{"compound": "(100)-oriented tetragonal ScTaO4 surface", "space_group": "I-4m2", "method": "r2SCAN", "surface energy [J m-2]": 0.93}
{"compound": "CdZnO2", "space_group": "P3m1", "system": "(10-11) surface", "method": "r2SCAN", "remark": "may be polar", "surface energy [J m-2]": 0.77}
{"compound": "(001)-oriented monoclinic ordered Mg0.5Zn0.5Cl2 surface", "space_group": "P21/c", "method": "r2SCAN", "surface energy [J m-2]": 0.13}
{"compound": "(311)-oriented orthorhombic LiIn2Ga4 surface", "space_group": "Fmmm", "method": "r2SCAN", "surface energy [J m-2]": 0.56}
{"compound": "(001)-oriented tetragonal TlBiSe2 surface", "space_group": "P4/mmm", "method": "r2SCAN+rVV10", "surface energy [J m-2]": 0.16}
{"compound": "(210)-oriented cubic Li3Al surface", "space_group": "Pm-3m", "method": "r2SCAN", "surface energy [J m-2]": 0.51}
{"compound": "(112)-oriented tetragonal HoNiZnSi2 surface", "space_group": "I-4m2", "system": "treated as non-magnetic", "method": "r2SCAN", "surface energy [J m-2]": 1.48}
{"compound": "(112)-oriented tetragonal YTh2Sn2S3 surface", "space_group": "I4/mmm", "method": "r2SCAN+rVV10", "surface energy [J m-2]": 0.97}
{"compound": "In3Br4", "space_group": "Pm-3m", "system": "(100) surface", "method": "r2SCAN+rVV10", "surface energy [J m-2]": 0.06}
{"compound": "(001)-oriented tetragonal Hf3Te2 surface", "space_group": "I4/mmm", "method": "r2SCAN+rVV10", "surface energy [J m-2]": 0.23}
{"compound": "(100)-oriented cubic LiRu2Si surface", "space_group": "Fm-3m", "method": "r2SCAN", "surface energy [J m-2]": 1.98}
{"compound": "(10-10)-oriented hexagonal BaPdO3 surface", "space_group": "P63/mmc", "method": "r2SCAN+rVV10", "remark": "perhaps lowered by a distortion", "surface energy [J m-2]": 1.14}
{"compound": "(111)-oriented orthorhombic Cs2Te surface", "space_group": "Pnma", "method": "r2SCAN+rVV10", "remark": "perhaps lowered by a distortion", "surface energy [J m-2]": 0.31}
{"compound": "(11-21)-oriented trigonal Na6LiSc14As7S14 surface", "space_group": "P-3", "method": "r2SCAN+rVV10", "surface energy [J m-2]": 0.86}
{"compound": "Dy2Ir3Al", "space_group": "R-3m", "system": "(20-25) surface", "method": "r2SCAN", "surface energy [J m-2]": 1.87}
{"compound": "Cs4GaAlSb4", "space_group": "Pnma", "system": "(310) surface", "method": "r2SCAN", "surface energy [J m-2]": 0.21}
{"compound": "SeO2", "space_group": "P212121", "system": "(102) surface", "method": "r2SCAN+rVV10", "surface energy [J m-2]": 0.33}
{"compound": "(-121)-oriented triclinic LaSm2Th4N7 surface", "space_group": "P1", "method": "r2SCAN", "surface energy [J m-2]": 1.14}
{"compound": "(10-12)-oriented trigonal Ti4SiN3 surface", "space_group": "P-3m1", "method": "r2SCAN", "surface energy [J m-2]": 2.02}
{"compound": "(10-12)-oriented trigonal PdAl3O6H2 surface", "space_group": "P-3m1", "method": "r2SCAN", "surface energy [J m-2]": 1.11}
{"compound": "(210)-oriented orthorhombic MnGe2O6 surface", "space_group": "Pnnm", "method": "r2SCAN", "remark": "may be polar", "surface energy [J m-2]": 1.34}
{"compound": "Ti3N", "space_group": "P6322", "system": "(11-21) surface", "method": "r2SCAN", "surface energy [J m-2]": 2.30}
{"compound": "CdZnSb3As", "space_group": "P41", "system": "(103) surface", "method": "r2SCAN", "remark": "may be polar", "surface energy [J m-2]": 0.43}
{"compound": "(01-11)-oriented trigonal Co2AlSi2 surface", "space_group": "P-3m1", "system": "treated as non-magnetic", "method": "r2SCAN", "surface energy [J m-2]": 1.82}